Computed values

MgBe2Te3 [Cmc2_1], carriers: holes / HSE06 / hole mass mh along the lowest-mass direction with the HSE06 hybrid functional: 0.40 m_e / HSE06-calculated hole mass mh along the highest-mass direction: 0.85 m_e / assured hole density-of-states effective mass (HSE06): 0.51 m_e / hole Fermi surface complexity factor (HSE06): 0.9 / assured Nv*K* for holes (HSE06): 0.9 / HSE06 minimum direct VB1–VB2 splitting near the VBM: 0.04 eV
Mg3PN [Pnma], carriers: holes / HSE06 / hole mass mh along the lowest-mass direction with the HSE06 hybrid functional: 0.34 m_e / HSE06-calculated hole mass mh along the highest-mass direction: 0.95 m_e / assured hole density-of-states effective mass (HSE06): 0.57 m_e / hole Fermi surface complexity factor (HSE06): 1.0 / assured Nv*K* for holes (HSE06): 1.0 / HSE06 minimum direct VB1–VB2 splitting near the VBM: 0.04 eV
ordered Ga0.5Al0.5P [Pna2_1], carriers: holes / HSE06 / hole mass mh along the lowest-mass direction with the HSE06 hybrid functional: 0.66 m_e / HSE06-calculated hole mass mh along the highest-mass direction: 1.06 m_e / assured hole density-of-states effective mass (HSE06): 0.75 m_e / hole Fermi surface complexity factor (HSE06): 0.9 / assured Nv*K* for holes (HSE06): 0.9 / HSE06 minimum direct VB1–VB2 splitting near the VBM: 0.04 eV
InAl2As3 [Cmc2_1], carriers: holes / HSE06 / hole mass mh along the lowest-mass direction with the HSE06 hybrid functional: 0.46 m_e / HSE06-calculated hole mass mh along the highest-mass direction: 1.08 m_e / assured hole density-of-states effective mass (HSE06): 0.49 m_e / hole Fermi surface complexity factor (HSE06): 0.8 / assured Nv*K* for holes (HSE06): 0.8 / HSE06 minimum direct VB1–VB2 splitting near the VBM: 0.07 eV
MgZn2BeTe4 [Pmn2_1], carriers: holes / HSE06 / hole mass mh along the lowest-mass direction with the HSE06 hybrid functional: 0.39 m_e / HSE06-calculated hole mass mh along the highest-mass direction: 1.01 m_e / assured hole density-of-states effective mass (HSE06): 0.51 m_e / hole Fermi surface complexity factor (HSE06): 0.9 / assured Nv*K* for holes (HSE06): 0.9 / HSE06 minimum direct VB1–VB2 splitting near the VBM: 0.04 eV
ordered MgBe3Te1.5Se2.5 [P1] / HSE06 / hole mass mh along the lowest-mass direction with the HSE06 hybrid functional: 0.25 m_e / HSE06-calculated hole mass mh along the highest-mass direction: 1.05 m_e / HSE06 minimum direct VB1–VB2 splitting near the VBM: 0.12 eV / assured hole density-of-states effective mass (HSE06): 0.52 m_e
AgBeAlTe3 [Cc], carriers: holes / HSE06 / hole mass mh along the lowest-mass direction with the HSE06 hybrid functional: 0.26 m_e / HSE06-calculated hole mass mh along the highest-mass direction: 1.01 m_e / assured hole density-of-states effective mass (HSE06): 0.52 m_e / hole Fermi surface complexity factor (HSE06): 1.1 / assured Nv*K* for holes (HSE06): 1.1 / HSE06 minimum direct VB1–VB2 splitting near the VBM: 0.08 eV
Ca3Al2As2P2 [C2/c], carriers: holes / HSE06 / hole mass mh along the lowest-mass direction with the HSE06 hybrid functional: 0.20 m_e / HSE06-calculated hole mass mh along the highest-mass direction: 0.83 m_e / assured hole density-of-states effective mass (HSE06): 0.43 m_e / hole Fermi surface complexity factor (HSE06): 1.2 / assured Nv*K* for holes (HSE06): 1.2 / HSE06 minimum direct VB1–VB2 splitting near the VBM: 0.35 eV